Compound  Symmetry  System  Theory  Remark  Result
amorphous indium gallium zinc oxide with an atomic ratio of In:Ga:Zn = 2:1:3  -  H atom (of a hydroxyl; nearest O at 0.967 and 2.56 Å; its O has Zn at 2.05 Å (which has 4 O), Zn at 2.13 Å (4 O), In at 2.29 Å (6 O)) at interstitial H (charge -1; as a hydroxyl; nearest metals Zn at 2.5 Å, Zn at 2.6 Å, In at 2.8 Å, Ga at 3.0 Å and In at 3.2 Å)  DFT-r2SCAN  such values missed their lab check, which had only other elements; a learned potential made the glass; it may ionize in a larger cell; metals trap two of the electrons, and in HSE06 such forms are almost never as stable as charge +1; includes a lasting rearrangement of the glass  quadrupole coupling C_Q of ²H 0.302 MHz; field-gradient asymmetry η 0.03
O interstitial near where Al2O3 meets the (0001) face of Al0.25Ga0.75N  -  5.9 Å into the Al0.25Ga0.75N from interface 1, the Ga face, (0001), of Al0.25Ga0.75N against Al2O3, bonded to 1 Al + 3 Ga at charge +2, bonded to 1 Al + 2 Ga at charge -2  TASK  one site in one model; a metastable level in HSE06; the same calculation in HSE06 missed its lab check  transition level above valence band of Al0.25Ga0.75N (0/-1) 2.99 eV
low quartz (silica)  -  F_i-N_O, net spin 1 μB at charge +1 and 0 μB at charge 0  r2SCAN + one-dimensional multiphonon theory with HSE06 coupling  from an extrapolated curve; such values missed their lab check badly, and real capture can be far faster  direct multiphonon capture cross-section at 300 K (hole capture at charge 0) 6.7e-16 cm²
niobium  No. 229  substitutional V on the Nb site at the 1/2⟨111⟩ screw dislocation, Burgers vector 1/2⟨111⟩, line along ⟨111⟩, one defect per 8.5 Å of line  DFT-PBEsol  -  distance from V to its nearest atom (at the core) 2.67 Å; Löwdin charge of V (at the core) 0.35 e; distance of its best site from the core's centre 3.1 Å; excess Voronoi volume of its best site in the clean core 0.8 %
glassy InGaZnO4  -  O atom (neighbours Ga at 1.85 Å (which has 4 O), In at 2.06 Å (5 O), In at 2.13 Å (6 O)), defect-free, quenched sample 5, 1 eV broadening, energy scale calibrated to ZnO's measured peak  LAK with a full core hole on r2SCAN geometries  such values missed their lab check; a learned potential made the glass  onset of the O K-edge absorption (where the cross-section reaches 0.25 Mb) 531.92 eV; centroid of the O K-edge absorption (over 528 to 548 eV) 538.49 eV; peak energy of the O K-edge absorption (1st of 2 peaks) 533.7 eV; peak energy of the O K-edge absorption (2nd of 2 peaks) 537.2 eV
vanadium disilicide  No. 180  O_i, another low site, O next to 2 Si and 2 V, 1.66 Å from the nearest ideal Si site  PBEsol on rescaled r2SCAN geometries  not checked against measurements  relative energy (above r2SCAN's most stable site, which has O next to 2 Si and 2 V; without zero-point energy) 0.01 eV
aqueous cleavage of the Si-O bond of Si(CH=CH2)(CH3)2-OSiH3 (a cluster model of a silylated oxide or low-k film) by F⁻  -  3 further explicit waters, etchant at 1 mol/L, associative path  r2SCAN-D4/SMD//B3LYP-D4  this method missed its lab check; the change with temperature is unreliable  log10 of the Eyring rate per bond in s⁻¹ (80 °C, 1 mol/L of etchant) -1.3
solid Al(C9H15O2)3 (C9H15O2 has SMILES CCCCC(C(C)=O)=C(C)[O-])  -  molecular crystal, space group P-1, 2 formula units per primitive cell, hypothetical packing copied from the Co analogue  rev-vdW-DF2  -  mean Al-O bond length 1.888 Å; shortest intermolecular O-H contact 2.33 Å; shortest intermolecular H-H contact 2.15 Å; shortest intermolecular C-C contact 3.35 Å; shortest intermolecular Al-C contact 4.39 Å
reaction of ReCl5 with SiHCl3 to form Re(SiCl3)Cl4 and HCl in the gas phase  -  -  ωB97M-V//ωB97X-D3(BJ)  not checked against measurements; strong spin-orbit coupling is left out  activation enthalpy at 298 K (from separated reactants, triplet path) 123.1 kJ/mol
gaseous ZnCl(StBu)  -  name: (tert-butanethiolato)chlorozinc  G0W0@ωB97X-D3(BJ)//ωB97X-D3(BJ)  -  binding energy of occupied level 1 (counted from the highest, with levels of like energy grouped) 9.1 eV
clean 2×2 adatom–rest-atom reconstructed Si(111)  -  etch step CH3F(g) → CH3 (on 1 Si) + F (on 1 Si) (CH3F breaking its C-F bond), 1.54 nm² cell  RPBE//r2SCAN+rVV10  not checked against measurements  activation barrier (from the adsorbed state) 0.71 eV; transition-state energy (relative to the separated reactants) 0.79 eV; reverse barrier 4.05 eV; overall barrier (largest rise from any state to a later one) 0.79 eV
hydroxylated α-Al2O3(0001) surface with 15.3 bridging OH groups per nm²  -  band of the bend of OH bonded to two Al (mixed with the rock of CH3 bonded to Si; the 3rd highest in wavenumber of 3 such; 5 modes per cell) at the reacting site before the step O-SiMe3* + Al2Me6 → O-Al2Me5* + SiMe4 (earlier: SiMe3(NMe2) binds at O-H and loses NMe2 as HNMe2), 1.4 nm² cell  DFT-PBEsol  such values missed their lab check in r2SCAN+rVV10  harmonic wavenumber (intensity-weighted mean) 794 cm-1
BN  F-43m  C on N's site, net spin 0 μB at charge +1 and 1 μB at charge 0  DFT-HSE06  such values missed their lab check  effective phonon energy (charge +1, along the +1/0 configuration coordinate) 75 meV; relaxation energy (charge 0, from the geometry of charge +1) 1.02 eV; Huang Rhys factor (charge 0, from the geometry of charge +1) 9.9; effective phonon energy (charge 0, along the +1/0 configuration coordinate) 97 meV; emission width at 0 K (electron capture at charge +1) 0.77 eV
third transition state in the aqueous cleavage of the Zr-O bond of Zr(OH)3-OSi(OH)3 (a cluster model of a silicate of Zr) by HF with H3O⁺  -  3 further explicit waters, etchant at 1 mol/L, its parts already together, a path on which the metal first binds the new group; at this point: Zr-O breaks  B3LYP-D4/C-PCM  -  Zr-O distance (bond to the leaving group) 2.997 Å; magnitude of the imaginary frequency 83 cm-1
amorphous indium gallium zinc oxide with an atomic ratio of In:Ga:Zn = 3:1:1  -  O atom (bonded to 3 In; to 4 In without the defect; 1.58 Å from the defect) at interstitial H (charge -1; as a hydroxyl; nearest metals In at 2.3 Å, Zn at 2.3 Å, Zn at 2.6 Å, In at 2.7 Å and In at 2.8 Å)  LAK on r2SCAN geometries  such values missed their lab check; a learned potential made the glass; it may ionize in a larger cell; metals trap two of the electrons, and in HSE06 such forms are almost never as stable as charge +1  quadrupole coupling C_Q of ¹⁷O 2.77 MHz
amorphous In-Ga-Zn oxide (In:Ga:Zn = 10:1:1)  -  In atom (neighbours O at 2.08, 2.12, 2.14, 2.17 and 2.26 Å; nearest metal Zn at 2.92 Å; 2.4 Å from the defect) at an O vacancy (charge +2; the missing O was bonded to 4 In; nearest metals In at 2.1 Å, In at 2.4 Å, In at 2.4 Å, In at 2.7 Å and In at 3.6 Å)  HSE06 on r2SCAN geometries  such values missed their lab check, which had only other elements; a learned potential made the glass  quadrupole coupling C_Q of ¹¹⁵In -256 MHz; field-gradient asymmetry η 0.28
bare wurtzite ZnO(10-10)  -  ordered monolayer of the thiol C6HF5S (R-SH → RS* + H*, R = pentafluorophenyl, H* on a surface anion), 2.39 molecules per nm², 2 per cell  optB88-vdW on rev-vdW-DF2 geometries  this kind of calculation missed its lab check; such changes were mostly too negative  change in work function on coating (the step in the vacuum level, with no band bending) 0.26 eV
the reaction Al(acac)(CH3)2* → Al(CH3)2* + acac* on Ni(111)  -  acac: acetylacetonate  optB88-vdW//rev-vdW-DF2  this method puts whole depositions too far uphill; a pose with a barely broken bond is lower  reaction energy (each species adsorbed separately) 0.84 eV
gaseous SnHMe3  -  name: hydridotrimethyltin  G0W0@ωB97X-D3(BJ)//ωB97X-D3(BJ)  not checked against measurements  binding energy of occupied level 2 (counted from the highest, with levels of like energy grouped) 10.8 eV; binding energy of occupied level 3 (counted from the highest, with levels of like energy grouped) 13.9 eV; binding energy of occupied level 4 (counted from the highest, with levels of like energy grouped) 14.2 eV; binding energy of occupied level 5 (counted from the highest, with levels of like energy grouped) 15.5 eV; binding energy of occupied level 6 (counted from the highest, with levels of like energy grouped) 21.9 eV; binding energy of occupied level 7 (counted from the highest, with levels of like energy grouped) 22.4 eV
Mg-doped Σ9 (221)[1-10] symmetric tilt grain boundary in fcc Ir  -  substituting for Ir, 4.51 solute atoms per nm²  LAK + Landauer transport  the same calculation in r2SCAN missed its lab check on pure metals' clean boundaries; may not be converged  specific resistance added to the clean boundary's 0.346 fΩ m²; specific resistance 1.02 fΩ m²; mean electron reflection probability 66.3 %; Landauer conductance per area 0.6493 ×10¹⁵ S/m²
AlN(0001) with 75% F coverage relative to the top-layer Al sites  -  surface Al atom (bonded to F and 3 N; 1.7 Å below the adsorbate-free surface's top heavy atom) beside reacted SiH2Cl2 (split into ClH2Si (on Al and F) and Cl (on Al)), coverage 1.00 per nm²  PBEsol ΔSCF on r2SCAN+rVV10 geometries  its lab check passed, but had no case like this; the slab has an unscreened polarization field; the slab's own field lowers the top's lines by roughly 0.55 eV against the substrate's; other products may be lower  core-level Al 2p3/2 binding-energy shift (relative to the substrate's own line) -0.32 eV
polar orthorhombic hafnium oxide  No. 29  Zr_Hf-Ti_Hf, charge +1, spin 1/2, about C1 symmetry, nucleus: Zr with 7 O at 2.01 to 2.51 Å, part of the defect, 4.68 Å from the atom with the most spin  DFT-HSE06  not checked against measurements; a lower, rearranged state exists; the electron may be partly the host's own  quadrupole coupling eQVzz/h of ⁹¹Zr -42.5 MHz; field-gradient asymmetry η 0.55
gas-phase formation of MoCl3F2 and HCl from MoCl4F and HF by protonolysis  -  -  ωB97X-D3(BJ)  -  reaction entropy at 298 K and 1 bar 2.3 J/(mol K); zero-point contribution to the reaction enthalpy -3.9 kJ/mol
W_Si near the SiO2/Si3N4 interface  -  1.2 Å into the amorphous SiO2 from interface 2, at a site bonded to 1 N + 3 O, Fermi level at the VBM of amorphous Si3N4, against bcc W and Si  DFT-HSE06  one site in one model; includes a wider rearrangement of the stack; a hybrid's energy for a metal is a doubtful reference; not checked against measurements  formation energy (charge -1) 8.00 eV